Simulation summary

Q: What does r²SCAN ΔSCF give for an O atom (bonded to 3 Hf at 2.03 to 2.16 Å; 0.5 Å from the defect's centre; 3.7 Å into the monoclinic HfO2(010) from the electrode's outer plane) at an O vacancy (4.1 Å into the monoclinic HfO2(010) from the electrode's outer plane) in a stack of monoclinic HfO2(010) between Pt(111) electrodes (remark: atoms' shifts narrowly missed their lab check; one small model of the interface; atoms move off their sites; the defect has rebonded away from its first site; the shift's zero is unsure by a few tenths of an eV)?
A: The BE(O 1s) − mean BE(O 1s in defect-free monoclinic HfO2(010), 3–5.5 Å from the metal) is 0.10 eV.

Task: estimate the HSE06 ΔSCF result for an O atom (bonded to 1 H at 1.00 Å, 1 C at 1.49 Å and 1 Si at 1.90 Å; bonded to the added H; 0.6 Å into the amorphous SiO2 from the interface) at an O vacancy with added H (charge +1; 0.7 Å into the amorphous SiO2 from the interface) in a stack of SiO2 on 4H-SiC(11-20) (remark: atoms' shifts narrowly missed their lab check; one small model of the interface; the passivant doesn't stay bonded at the defect).
Answer: EB − ⟨EB⟩ for O 1s (average taken inside the amorphous SiO2 without the defect) 2.23 eV

Task: estimate the PBEsol ΔSCF on r²SCAN+rVV10 geometries result for an O atom (in OS; bonded to S, and to Zr of the surface) of reacted SOCl2 (split into OS (on O and Zr), HCl (with H from the slab, on Zr) and Cl (on Zr)) on ZrO2(-111) (monoclinic, hydroxylated, bridging OH at 4.5 nm⁻²) (surface concentration Γ = 0.75 nm⁻²) (remark: not checked against measurements; other products may be lower).
Answer: O 1s XPS chemical shift referenced to the O atom bonded to S in the free SOCl2 molecule -2.55 eV

Q: What does r²SCAN ΔSCF give for an O atom (of a hydroxyl; neighbours Zn at 1.91 Å (which has 4 O), Zn at 1.99 Å (3 O); H at 0.969 Å; 0.97 Å from the defect) at interstitial H (charge -1; as a hydroxyl; nearest metals Zn at 2.5 Å, Zn at 2.6 Å, Zn at 3.0 Å, Ga at 3.0 Å and Zn at 3.2 Å) in amorphous Ga-Zn oxide (Ga:Zn = 1:1) (remark: a learned potential made the glass; metals trap two of the electrons; without the cell's charged background, about 0.2 eV higher per unit of positive charge)?
A: The O 1s XPS binding energy shift vs. the mean over O atoms in the defect-free film is 1.03 eV.

Task: estimate the r²SCAN ΔSCF on r²SCAN+rVV10 geometries result for an O atom (bonded to C, and to Ga of the surface; O-C 1.17 Å, O-surface Ga 2.17 Å) of intact adsorbed Mo(CO)6 on bare β-Ga2O3(010) (coverage 0.73 per nm²) (remark: not checked against measurements; the surface is metastable, as it has a lower form).
Answer: ΔEB(O 1s) vs. O bonded to C in gas-phase molybdenum hexacarbonyl -0.19 eV, initial-state part of the O 1s shift (relative to O bonded to C in gaseous hexacarbonylmolybdenum) 1.08 eV and final-state (screening) part of the O 1s shift (relative to O bonded to C in gaseous hexacarbonylmolybdenum) -1.27 eV

Task: estimate the HSE06 ΔSCF result for an O atom (bonded to 3 Hf at 2.05 to 2.14 Å; 0.4 Å from the defect's centre; 3.2 Å into the monoclinic HfO2 from the interface) at an O vacancy (charge +2; 3.5 Å into the monoclinic HfO2 from the interface) in a stack of monoclinic HfO2(001) on amorphous SiO2 (remark: atoms' shifts narrowly missed their lab check; one small model of the interface; atoms move off their sites; the defect has rebonded away from its first site).
Answer: defect-induced shift in the O 1s binding energy of the same atom 1.22 eV

Q: What does HSE06 ΔSCF on r²SCAN geometries give for an Ag–F defect pair (Ag_Zn–F_O) in ZnO (charge 0, atom: O with 3 Zn at 1.91 to 1.93 Å and 1 Ag at 2.23 Å, 2.2 Å from the defect) (remark: such values missed their lab check)?
A: The O 1s binding energy shift with respect to the pristine bulk is -0.62 eV.

Task: estimate the HSE06 ΔSCF on r²SCAN+rVV10 geometries result for an O atom (in C5HF6O2; bonded to C; accepting 2 H bonds from O) of reacted hexafluoroacetylacetone (enol) (split into C5HF6O2 (on Hf) and H (on O)) on hydroxylated (-111) surface of monoclinic HfO2 (2.3 terminal OH/nm², 2.3 bridging OH/nm², 2.3 H2O/nm²) (surface concentration Γ = 0.76 nm⁻²) (remark: not checked against measurements; other products may be lower).
Answer: O 1s binding energy shift with respect to O bonded to C in Hhfac vapor -2.11 eV

Q: What does PBEsol ΔSCF on r²SCAN geometries give for an O atom (bonded to 3 Zr at 2.04 to 2.16 Å; 4.5 Å into the amorphous ZrO2 from the electrode's outer plane) in a stack of amorphous ZrO2 MIM capacitor with Pt(111) electrodes (remark: atoms' shifts narrowly missed their lab check; one small model of the interface; the shift's zero is unsure by a few tenths of an eV)?
A: The O 1s binding energy shift relative to the average in amorphous ZrO2 at 3 to 5.5 Å from the metal is 0.11 eV, the initial-state part of the O 1s XPS chemical shift, measured from the mean peak position 3–5.5 Å away from the metal in the amorphous ZrO2 is -0.05 eV and the final-state contribution to the O 1s core-level shift relative to the mean line in amorphous ZrO2 3 to 5.5 Å from the metal is 0.16 eV.

Task: estimate the HSE06 ΔSCF on r²SCAN geometries result for an O atom (neighbours In at 2.06 Å (which has 5 O), Zn at 2.10 Å (4 O), Zn at 2.15 Å (5 O), In at 2.29 Å (5 O); 2.8 Å from the defect) at an O vacancy (charge +2; the missing O was bonded to 2 In and 1 Zn; nearest metals Zn at 2.3 Å, In at 2.5 Å, In at 2.9 Å, Zn at 3.2 Å and In at 3.2 Å) in amorphous indium-zinc oxide (5:1 In:Zn) (remark: not checked against measurements; a learned potential made the glass; without the cell's charged background, about 0.2 eV higher per unit of positive charge).
Answer: O 1s XPS binding energy shift vs. the mean over O atoms in the defect-free film 0.25 eV

Q: What does HSE06 ΔSCF on r²SCAN geometries give for an O atom (neighbours In at 2.08 Å (which has 5 O), In at 2.20 Å (6 O), In at 2.22 Å (5 O), In at 2.34 Å (5 O); 2.47 Å from the defect) at an O vacancy (charge +2; the missing O was bonded to 3 In and 1 Zn; nearest metals In at 2.2 Å, In at 2.4 Å, Zn at 2.7 Å, In at 2.7 Å and Zn at 2.9 Å) in amorphous In-Ga-Zn oxide (In:Ga:Zn = 3:1:1) (remark: not checked against measurements; a learned potential made the glass; without the cell's charged background, about 0.2 eV higher per unit of positive charge)?
A: The O 1s XPS binding energy shift vs. the mean over O atoms in the defect-free film is 0.56 eV.

Task: estimate the HSE06 ΔSCF on r²SCAN geometries result for an O atom (of a hydroxyl; neighbours Zn at 2.05 Å (which has 5 O), Zn at 2.05 Å (4 O); H at 0.974 Å; 0.97 Å from the defect) at interstitial H (charge -1; as a hydroxyl; nearest metals Zn at 2.5 Å, Zn at 2.7 Å, In at 2.8 Å, In at 2.8 Å and In at 3.0 Å) in amorphous indium-zinc oxide (1:1 In:Zn) (remark: a learned potential made the glass; it may ionize in a larger cell; metals trap two of the electrons, and in HSE06 such forms are almost never as stable as charge +1; without the cell's charged background, about 0.2 eV higher per unit of positive charge).
Answer: O 1s XPS binding energy shift vs. the mean over O atoms in the defect-free film 0.09 eV